Formula & Space group & Case & Method & Density of states within about 0.2 eV of the Fermi level [states/eV per atom] \\
\hline
Zn6CuPd2 & P-62m, No. 189 & - & HSEsol+SOC & 0.227 \\
SnInCu2Au2 & I4mm, No. 107 & - & DFT (LDA) & 0.294 \\
GaZn2CaSi & I4mm, No. 107 & on the lattice of SrZn2GaSi & LDA (VWN) & 0.234 \\
C15 Zn2Mg & Fd-3m, No. 227 & - & HISS & 0.193 \\